DFT results

BaFe2P2 (I4/mmm) | r²SCAN | largest spin magnetic moment in an atom-centered sphere: 2.55 μ_B
Au3Cr (Pmmn, no. 59) | r²SCAN | largest spin magnetic moment in an atom-centered sphere: 3.81 μ_B
Cs2AlPu3O12 (C2/m) | r²SCAN+U | largest spin magnetic moment in an atom-centered sphere: 1.95 μ_B
Mn6ScCa2Si6 (I4/mmm, no. 139) | r²SCAN | largest spin magnetic moment in an atom-centered sphere: 3.38 μ_B
NpNa2Br6 (P4_2/mnm, no. 136) | r²SCAN+U | largest spin magnetic moment in an atom-centered sphere: 2.99 μ_B | splitting between spin-up and spin-down bands averaged over the top 1 eV of filled states: 0.025 eV | average spin splitting in the lowest 1 eV of unoccupied states: 0.007 eV | relative energy of the lowest-lying non-altermagnetic spin structure (lowest altermagnet taken as zero): -0.2 meV per magnetic atom
V12MoAu3 (Pmmm) | r²SCAN | largest spin magnetic moment in an atom-centered sphere: 1.20 μ_B
Ba3Fe2MoO9 (P-3m1) | r²SCAN+U | largest spin magnetic moment in an atom-centered sphere: 3.86 μ_B
Sr3UZr2N6 (C2/m) | r²SCAN | largest spin magnetic moment in an atom-centered sphere: 0.89 μ_B
AuV6As (Pm-3, no. 200) | r²SCAN | largest spin magnetic moment in an atom-centered sphere: 1.12 μ_B
K2Rh2USe6 (C2/m) | r²SCAN+rVV10 | largest spin magnetic moment in an atom-centered sphere: 1.87 μ_B
NiVO3 (P-1) | r²SCAN+U | largest spin magnetic moment in an atom-centered sphere: 1.65 μ_B
NaTcO(PO4) (C2/c) | r²SCAN | largest spin magnetic moment in an atom-centered sphere: 1.39 μ_B | relative energy of the lowest-lying non-altermagnetic spin structure (lowest altermagnet taken as zero): -9.3 meV per magnetic atom
Nb2Cr4Al3C3 (C2/c) | r²SCAN | largest spin magnetic moment in an atom-centered sphere: 1.17 μ_B | relative energy of the lowest-lying non-altermagnetic spin structure (lowest altermagnet taken as zero): -33 meV per magnetic atom
NiNa6Br6Cl2 (Fm-3m, no. 225) | r²SCAN+U+rVV10 | largest spin magnetic moment in an atom-centered sphere: 1.66 μ_B
Al2ZrSc4 (R-3m, no. 166) | r²SCAN | largest spin magnetic moment in an atom-centered sphere: 0.23 μ_B
K2CoSe2O6 (C2/m, no. 12) | r²SCAN+U | largest spin magnetic moment in an atom-centered sphere: 2.65 μ_B